Calculations on a-ZrO2 covered by Ti3Zr with r2SCAN (remark: a learned potential made the glass; this method failed a lab check: effective work function on HfO₂) yield a metal gate effective work function of 3.72 eV. Calculations on a Si2N2O(110)/rhombohedral LaAlO3(11-20) stack, lattice match 3 with r2SCAN+rVV10 with HSE06 band edges yield a valence band offset of Si2N2O with respect to LaAlO3 of 1.06 eV and a conduction band offset of Si2N2O with respect to LaAlO3 of 2.47 eV. Calculations on Nb(100) deposited on KLaO2(10-14) with r2SCAN+rVV10 with HSE06 band edges (remark: this method failed a lab check: a barrier's change between two metals on one substrate) yield a Schottky barrier Φ_n of 0.987 eV and a Schottky barrier Φ_p of 4.14 eV. Calculations on a Sn(110)/Nb2Se3(10-1) stack with r2SCAN+rVV10 yield an ideal work of separation of 0.645 J m-2, a d_min (film–substrate) of 2.84 Å and a contact potential difference V_CPD of -0.342 eV. With r2SCAN+rVV10 with HSE06 band edges, we obtain for Pnna SnWO4(010) on P21 HfZrO4(102) [ferroelectric hafnia (210)], fit 2 a valence band offset of SnWO4 with respect to HfZrO4 of 1.72 eV and a conduction band offset of SnWO4 with respect to HfZrO4 of -2.22 eV. With r2SCAN+rVV10 with HSE06 band edges, we obtain for F-43m ZnSe(110) on P213 ZrOS(110) a valence band offset of ZnSe with respect to ZrOS of 1.27 eV and a conduction band offset of ZnSe with respect to ZrOS of 0.130 eV. Calculations on an IrSi(101)/Te(10-10) stack with r2SCAN+rVV10 yield a d_min (film–substrate) of 2.52 Å and an interface dipole (ID) of 0.629 eV. With r2SCAN+rVV10, we obtain for a Na(100)/ScPt3(100) stack an ideal work of separation of 1.82 J m-2, a d_min (film–substrate) of 2.77 Å and a contact potential difference V_CPD of -2.58 eV. With r2SCAN+rVV10, we obtain for a MoSi2(001)/ZrAl3(001) stack an ideal work of separation of 3.15 J m-2, a d_min (film–substrate) of 2.50 Å and a contact potential difference V_CPD of 0.363 eV. With r2SCAN+rVV10 with HSE06 band edges, we obtain for a NdCuS2(001)/CuGaS2(101) stack (remark: 4f levels left out) a valence band offset of NdCuS2 with respect to CuGaS2 of -0.531 eV and a conduction band offset of NdCuS2 with respect to CuGaS2 of -0.644 eV. Calculations on Sn3Ge (space group P-4m2, tetragonal) with r2SCAN yield a V/N of 32.0 Å^3/atom. With r2SCAN+rVV10 with HSE06 band edges, we obtain for YOBr on WSi2N4 a conduction band offset of YOBr with respect to WSi2N4 of 0.773 eV. Calculations on Pnma Cr3C2(001) on F-43m CuI(110) with r2SCAN+rVV10 yield a d_min (film–substrate) of 2.03 Å and an interface dipole (ID) of 0.918 eV. With r2SCAN+rVV10, we obtain for Fd-3m ZrMo2(110) on Fm-3m TiN(100) an ideal work of separation of 2.97 J m-2, a d_min (film–substrate) of 2.11 Å and a contact potential difference V_CPD of 1.14 eV. With r2SCAN+rVV10 with HSE06 band edges, we obtain for cubic TaN(100) deposited on Cu2ZnGeTe4(001) (remark: this method failed a lab check: a barrier's change between two metals on one substrate) a Schottky barrier Φ_n of 0.0177 eV and a Schottky barrier Φ_p of 0.372 eV. With r2SCAN+rVV10 with HSE06 band edges, we obtain for a CaPdF6(01-12)/SeO2(100) stack a valence band offset of CaPdF6 with respect to SeO2 of -0.932 eV and a conduction band offset of CaPdF6 with respect to SeO2 of -1.51 eV. Calculations on a Ba2NF(10-14)/LiAlSi(110) stack with r2SCAN+rVV10 yield an ideal work of separation of 0.983 J m-2, a d_min (film–substrate) of 1.88 Å and an interface dipole (ID) of -2.88 eV. Calculations on Mn3FeSi4 (space group R3, rhombohedral) with r2SCAN yield a mass per unit volume of 5.96 g/cm3, a formation energy with respect to competing phases of 21 meV per atom, an energy of cohesion of 4.44 eV per atom and a density of states at the Fermi level of 0.29 per eV per atom. With r2SCAN+rVV10 with HSE06 band edges, we obtain for BN on HfNCl a conduction band offset of BN with respect to HfNCl of 3.09 eV. Calculations on BeTe (space group F-43m, cubic) with HSE06 with spin-orbit coupling where it matters, averaged at 300 K, over all directions yield a ⟨m_h*⟩ (HSE06) of 0.38 m_0. With r2SCAN+rVV10, we obtain for an AlP(110)/Bi2O2Te(101) stack an ideal work of separation of 0.821 J m-2, a d_min (film–substrate) of 1.73 Å and an interface dipole (ID) of 1.48 eV. With r2SCAN+rVV10, we obtain for Tl(0001)/rutile-structured SiO2(110) an interfacial spacing d of 2.38 Å. Calculations on R3m GeTe(11-20) on P-3m1 Nd2O3(01-11) with r2SCAN+rVV10 with HSE06 band edges (remark: 4f levels left out) yield a valence band offset of GeTe with respect to Nd2O3 of 2.59 eV and a conduction band offset of GeTe with respect to Nd2O3 of -1.98 eV. Calculations on an AlB2-type YSi2(11-20)/AlB2(0001) stack, lattice match 2 with r2SCAN+rVV10 yield an ideal work of separation of 1.98 J m-2, a d_min (film–substrate) of 2.11 Å and a contact potential difference V_CPD of -2.24 eV. With r2SCAN+rVV10, we obtain for an InGaAs2(100) [zincblende (110)]/Ba2PCl(10-14) stack an ideal work of separation of 0.668 J m-2, a d_min (film–substrate) of 2.58 Å and an interface dipole (ID) of 1.36 eV. Calculations on PbAl2O4 (space group Ama2) with QSGW yield a minimum direct band gap (QSGW) of 7.54 eV. Calculations on a KF(100)/Ca3WO6(010) stack with r2SCAN+rVV10 with HSE06 band edges yield a valence band offset of KF with respect to Ca3WO6 of -2.50 eV and a conduction band offset of KF with respect to Ca3WO6 of 1.28 eV. Calculations on a ZnTe(100)/KCl(100) stack, lattice match 2 with r2SCAN+rVV10 yield an ideal work of separation of 0.333 J m-2, a d_min (film–substrate) of 2.49 Å and an interface dipole (ID) of 1.47 eV. With r2SCAN+rVV10, we obtain for Pm-3m RuAl(100) on Fmmm Rb2P3(111) a d_min (film–substrate) of 2.23 Å and an interface dipole (ID) of 2.74 eV. With r2SCAN+rVV10, we obtain for a Na2Se(110)/CuGaS2(101) stack an ideal work of separation of 0.688 J m-2, a d_min (film–substrate) of 2.34 Å and an interface dipole (ID) of -1.45 eV. Calculations on a CuInSe2(110)/CdTe(110) stack with r2SCAN+rVV10 with HSE06 band edges yield a valence band offset of CuInSe2 with respect to CdTe of 0.303 eV and a conduction band offset of CuInSe2 with respect to CdTe of -0.247 eV. With r2SCAN+rVV10, we obtain for a VH2(111)/Zn2V2O7(021) stack a d_min (film–substrate) of 1.86 Å and an interface dipole (ID) of -1.11 eV.